Formula  Symmetry  Method  Remark  Result
Li5Pt  P-62m  vdW-DF3-opt2  -  formation energy -0.28 eV/atom
L12 Pd3Sn  Pm-3m  MACE-MPA-0 (machine-learned potential)  without LO-TO splitting  highest zone-center phonon 189 cm-1
hexagonal MgCu$_5$  P6/mmm, no. 191  r²SCAN  -  formation energy 0.00 eV/atom
Cd3Se2Te  I-4m2  GGA-PBEsol  -  electron effective mass 0.04 m_e